Simulation summary

AM05 run on monoclinic Cd9Hg6Te2Se13 (space group Cm, no. 8), two widely spaced dopants (remark: doubtful: it includes the strain energy of another functional's geometry) finished: pair association energy (negative favors association) = -0.112 eV
DFT (r2SCAN) run on trigonal MnMo5Ru2C4N4 (space group P3m1, no. 156), near pair (remark: doubtful: the cells may differ in a second way, such as a distortion that only some of them made, so their differences needn't come from the stated change) finished: pair association energy (negative favors association) = -0.536 eV
DFT (r2SCAN) run on Mg2Zn5FeSe4Te4 (space group P3m1), far pair (remark: doubtful: the cells may differ in a second way, such as a distortion that only some of them made, so their differences needn't come from the stated change) finished: pair association energy (negative favors association) = -0.103 eV
PET-OMAD-S (machine-learned potential) run on monoclinic Ti7WSn2C4P2 (space group Cm, no. 8), near pair finished: pair association energy (negative favors association) = -0.092 eV
PET-OMat-S (machine-learned potential) run on monoclinic ordered Si0.5Ge8.5C (space group Cm, no. 8), pair arrangement: intermediate finished: pair association energy (negative favors association) = 0.142 eV
SCAN run on monoclinic Si10C9Br (space group Cm, no. 8), two widely spaced dopants (remark: doubtful: it includes the strain energy of another functional's geometry) finished: pair association energy (negative favors association) = -0.460 eV
PET-MAD-S 1.6 (machine-learned potential) run on monoclinic Sc7TaPt2Pd4Zn2 (space group Cm, no. 8), near pair (remark: doubtful: the cells may differ in a second way, such as a distortion that only some of them made, so their differences needn't come from the stated change) finished: pair association energy (negative favors association) = -0.116 eV
PET-MAD-S 1.6 (machine-learned potential) run on trigonal Ga12Al4AsN13P2 (space group P3m1, no. 156), two widely spaced dopants finished: pair association energy (negative favors association) = -1.576 eV
SevenNet-0 (machine-learned potential) run on monoclinic Ti9Sc2Al25 (space group Cm, no. 8), near pair finished: pair association energy (negative favors association) = 0.769 eV
CHGNet 0.3.0 (machine-learned potential) run on triclinic Hg2B23P10As10Sb5 (space group P1, no. 1), near pair finished: pair association energy (negative favors association) = -0.461 eV
r2SCAN+rVV10 run on monoclinic Ga19Sn2P15Sb6 (space group Cm, no. 8), near pair finished: pair association energy (negative favors association) = -0.008 eV
DFT (r2SCAN) run on monoclinic Mg2Zn4S5N (space group Pc, no. 7), two widely spaced dopants finished: pair association energy (negative favors association) = -0.258 eV
r2SCAN+rVV10 run on orthorhombic Zn25Fe2Se27 (space group Imm2, no. 44), near pair (remark: doubtful: it includes the strain energy of another functional's geometry) finished: pair association energy (negative favors association) = -0.326 eV
DFT-PBEsol run on Zn2Pt19Ag15 (space group P1), close pair (remark: doubtful: the reference from which the result counts may be unsound) finished: pair association energy (negative favors association) = -0.184 eV
hybrid DFT (HSE06) run on monoclinic ScTa5Nb10C8 (space group Cm, no. 8), two widely spaced dopants (remark: doubtful: it includes the strain energy of another functional's geometry) finished: pair association energy (negative favors association) = 0.081 eV
SOGGA run on monoclinic CaSb7Te6 (space group Cm, no. 8), pair arrangement: intermediate (remark: doubtful: it includes the strain energy of another functional's geometry) finished: pair association energy (negative favors association) = 1.760 eV